{"compound": "VNbN2", "space_group": "Pmc21", "method": "r2SCAN meta-GGA", "mean density of states in a window of roughly ±0.2 eV centred on EF [states/eV per atom]": 0.124}
{"compound": "Si3C2", "space_group": "Cm", "system": "+0.8% equibiaxial strain in (001)", "method": "GFN1-xTB (tight binding)", "mean density of states in a window of roughly ±0.2 eV centred on EF [states/eV per atom]": 0.222, "energy difference ΔE with respect to the unstrained lattice [meV/atom]": 0.337, "mean in-plane normal stress in the tension-positive convention [GPa]": -0.024}
{"compound": "V3P", "space_group": "Pm-3n", "method": "AM05", "remark": "doubtful: the average over energy may be far from the value at the Fermi level itself, and can even change the other way", "mean density of states in a window of roughly ±0.2 eV centred on EF [states/eV per atom]": 0.672}
{"compound": "PtPdIr8", "space_group": "P4/m", "method": "DFT (PBEsol)", "mean density of states in a window of roughly ±0.2 eV centred on EF [states/eV per atom]": 1.079}
{"compound": "SnGe6C", "space_group": "P3m1", "system": "uniaxially strained by +0.75% along [0001]", "method": "DFT (PBEsol)", "mean density of states in a window of roughly ±0.2 eV centred on EF [states/eV per atom]": 0.255, "energy difference ΔE with respect to the unstrained lattice [meV/atom]": 0.601, "uniaxial normal stress (compression negative) [GPa]": 1.122}
{"compound": "AlZnPdTi", "space_group": "F-43m", "method": "OFR2", "mean density of states in a window of roughly ±0.2 eV centred on EF [states/eV per atom]": 0.472, "mean carrier speed at the Fermi energy [10⁵ m/s]": 4.190}
{"compound": "Zr2BTe", "space_group": "R-3m", "method": "WC", "mean density of states in a window of roughly ±0.2 eV centred on EF [states/eV per atom]": 0.464, "mean carrier speed at the Fermi energy [10⁵ m/s]": 4.709}
{"compound": "RhNb3", "space_group": "Fm-3m", "method": "vdW-DF3-opt1", "mean density of states in a window of roughly ±0.2 eV centred on EF [states/eV per atom]": 0.698, "energy per atom referenced to the Pm-3n structure [meV/atom]": 51.82}
{"compound": "NiCu2W", "space_group": "P4/mmm", "method": "r2SCAN meta-GGA", "mean density of states in a window of roughly ±0.2 eV centred on EF [states/eV per atom]": 1.221, "mean carrier speed at the Fermi energy [10⁵ m/s]": 2.701}
{"compound": "MgScPtAg", "space_group": "F-43m", "method": "DFT-LDA", "mean density of states in a window of roughly ±0.2 eV centred on EF [states/eV per atom]": 0.550, "mean carrier speed at the Fermi energy [10⁵ m/s]": 6.303}
{"compound": "CaNi3B", "space_group": "P4mm", "method": "HSE06 hybrid DFT", "mean density of states in a window of roughly ±0.2 eV centred on EF [states/eV per atom]": 0.433}
{"compound": "ZnCuZrMg", "space_group": "F-43m", "method": "WC", "mean density of states in a window of roughly ±0.2 eV centred on EF [states/eV per atom]": 0.418, "mean carrier speed at the Fermi energy [10⁵ m/s]": 5.911}